Simulation summary

amorphous InGaZnO₄, In atom (bonded to 6 O; 3.15 Å from the defect) at interstitial H (charge +1; as a hydroxyl; nearest metals Ga at 2.4 Å, Zn at 2.5 Å, Zn at 2.7 Å, Zn at 2.8 Å and Ga at 3.0 Å) / r2SCAN (remark: such values missed their lab check, which had only other elements; a learned potential made the glass) / C_Q (e²qQ/h) of ¹¹⁵In -90 MHz / EFG tensor asymmetry 0.48